Calculated properties

Calculations on a two-dimensional crystal of HfSn2SiO6 (R3) (4 layers thick) with HSE06 (remark: doubtful) yield an electron affinity (EA) of 2.06 eV.
Calculations on the (100) facet of Ag4Pd3 (Immm) (film 5.6 angstroms in thickness) with HSE06 (remark: doubtful) yield a vacuum work function of 4.60 eV.